DFT results

Ti2AuSn (space group P4/mmm), 197Au Mössbauer spectrum / r²SCAN / quadrupolar splitting for Au: -3.04 mm/s / EFG tensor eigenvalue V_zz for Au: -28.7 ×10²¹ V/m² / electric field gradient asymmetry η at the gold nucleus: 0.00
SrAu2Zn (space group R-3m), 197Au Mössbauer spectrum / r²SCAN / quadrupolar splitting for Au: 2.20 mm/s / EFG tensor eigenvalue V_zz for Au: 20.7 ×10²¹ V/m² / electric field gradient asymmetry η at the gold nucleus: 0.00
Nb5VIr2 (space group P-4m2), 193Ir Mössbauer spectrum / r²SCAN / quadrupolar splitting for Ir: 0.40 mm/s / EFG tensor eigenvalue V_zz for Ir: 2.25 ×10²¹ V/m² / electric field gradient asymmetry η at the iridium nucleus: 0.98
Y2Ir3Si (space group P6_3/mmc), Mössbauer hyperfine parameters of 193Ir / r²SCAN / quadrupolar splitting for Ir: -4.07 mm/s / EFG tensor eigenvalue V_zz for Ir: -23.5 ×10²¹ V/m² / electric field gradient asymmetry η at the iridium nucleus: 0.88
ZrCoIrAl (space group F-43m), Mössbauer hyperfine parameters of 193Ir / r²SCAN / quadrupolar splitting for Ir: -0.13 mm/s / EFG tensor eigenvalue V_zz for Ir: -0.86 ×10²¹ V/m² / electric field gradient asymmetry η at the iridium nucleus: 0.00
Ti2NiIrCu2Ga2 (space group P-4m2), 193Ir Mössbauer spectrum / r²SCAN / quadrupolar splitting for Ir: 0.08 mm/s / EFG tensor eigenvalue V_zz for Ir: 0.49 ×10²¹ V/m² / electric field gradient asymmetry η at the iridium nucleus: 0.00
Li2Ti2RhIrGa2 (space group P-4m2), Mössbauer hyperfine parameters of 193Ir / r²SCAN / quadrupolar splitting for Ir: -0.03 mm/s / EFG tensor eigenvalue V_zz for Ir: -0.21 ×10²¹ V/m² / electric field gradient asymmetry η at the iridium nucleus: 0.00
La2IrZn3 (space group Cm), Mössbauer hyperfine parameters of 193Ir / r²SCAN / quadrupolar splitting for Ir: 4.57 mm/s / EFG tensor eigenvalue V_zz for Ir: 27.3 ×10²¹ V/m² / electric field gradient asymmetry η at the iridium nucleus: 0.73
NaAg2IrCl6 (space group R-3), Mössbauer hyperfine parameters of 193Ir / r²SCAN / quadrupolar splitting for Ir: -0.10 mm/s / EFG tensor eigenvalue V_zz for Ir: -0.63 ×10²¹ V/m² / electric field gradient asymmetry η at the iridium nucleus: 0.00
Ti2IrCu (space group Cmcm), Mössbauer hyperfine parameters of 193Ir / r²SCAN / quadrupolar splitting for Ir: -0.74 mm/s / EFG tensor eigenvalue V_zz for Ir: -4.80 ×10²¹ V/m² / electric field gradient asymmetry η at the iridium nucleus: 0.15
Ca2IrB10 (space group Pbam), 193Ir Mössbauer spectrum / r²SCAN / quadrupolar splitting for Ir: -4.90 mm/s / EFG tensor eigenvalue V_zz for Ir: -28.4 ×10²¹ V/m² / electric field gradient asymmetry η at the iridium nucleus: 0.86
AgPdAuO4 (space group Imma), 197Au Mössbauer spectrum / r²SCAN / quadrupolar splitting for Au: 2.08 mm/s / EFG tensor eigenvalue V_zz for Au: 17.2 ×10²¹ V/m² / electric field gradient asymmetry η at the gold nucleus: 0.93
La8CuAu2 (space group C2/m), Mössbauer hyperfine parameters of 197Au / r²SCAN / quadrupolar splitting for Au: 2.30 mm/s / EFG tensor eigenvalue V_zz for Au: 21.3 ×10²¹ V/m² / electric field gradient asymmetry η at the gold nucleus: 0.34
Zr3AuC2 (space group P6_3/mmc), Mössbauer hyperfine parameters of 197Au / r²SCAN / quadrupolar splitting for Au: -2.28 mm/s / EFG tensor eigenvalue V_zz for Au: -21.5 ×10²¹ V/m² / electric field gradient asymmetry η at the gold nucleus: 0.00
Ti8IrAl2 (space group Immm), Mössbauer hyperfine parameters of 193Ir / r²SCAN / quadrupolar splitting for Ir: 4.38 mm/s / EFG tensor eigenvalue V_zz for Ir: 27.8 ×10²¹ V/m² / electric field gradient asymmetry η at the iridium nucleus: 0.34
RhAu4 (space group I4/m), Mössbauer hyperfine parameters of 197Au / r²SCAN / quadrupolar splitting for Au: 0.23 mm/s / EFG tensor eigenvalue V_zz for Au: 1.95 ×10²¹ V/m² / electric field gradient asymmetry η at the gold nucleus: 0.93
Mg3Ag2Au2 (space group C2/m), Mössbauer hyperfine parameters of 197Au / r²SCAN / quadrupolar splitting for Au: -0.53 mm/s / EFG tensor eigenvalue V_zz for Au: -4.96 ×10²¹ V/m² / electric field gradient asymmetry η at the gold nucleus: 0.20
BiRhIrO6 (space group P4_2nm), Mössbauer hyperfine parameters of 193Ir / r²SCAN / quadrupolar splitting for Ir: -2.45 mm/s / EFG tensor eigenvalue V_zz for Ir: -14.7 ×10²¹ V/m² / electric field gradient asymmetry η at the iridium nucleus: 0.70
La2Ag2Au (space group Amm2), Mössbauer hyperfine parameters of 197Au / r²SCAN / quadrupolar splitting for Au: 3.04 mm/s / EFG tensor eigenvalue V_zz for Au: 25.7 ×10²¹ V/m² / electric field gradient asymmetry η at the gold nucleus: 0.85
Ba2MgAu6Si (space group R-3m), Mössbauer hyperfine parameters of 197Au / r²SCAN / quadrupolar splitting for Au: -2.26 mm/s / EFG tensor eigenvalue V_zz for Au: -20.8 ×10²¹ V/m² / electric field gradient asymmetry η at the gold nucleus: 0.40
Mg7Ir2Au2 (space group P-1), Mössbauer hyperfine parameters of 193Ir / r²SCAN / quadrupolar splitting for Ir: -0.80 mm/s / EFG tensor eigenvalue V_zz for Ir: -4.65 ×10²¹ V/m² / electric field gradient asymmetry η at the iridium nucleus: 0.87
Cs2AuO2 (space group I4/mmm), 197Au Mössbauer spectrum / r²SCAN+rVV10 / quadrupolar splitting for Au: -6.99 mm/s / EFG tensor eigenvalue V_zz for Au: -61.9 ×10²¹ V/m² / electric field gradient asymmetry η at the gold nucleus: 0.63
NaBaIr (space group R-3m), Mössbauer hyperfine parameters of 193Ir / r²SCAN / quadrupolar splitting for Ir: 3.25 mm/s / EFG tensor eigenvalue V_zz for Ir: 21.1 ×10²¹ V/m² / electric field gradient asymmetry η at the iridium nucleus: 0.00
Sr2PtIrO6 (space group C2/m), 193Ir Mössbauer spectrum / r²SCAN / quadrupolar splitting for Ir: -3.25 mm/s / EFG tensor eigenvalue V_zz for Ir: -21.1 ×10²¹ V/m² / electric field gradient asymmetry η at the iridium nucleus: 0.03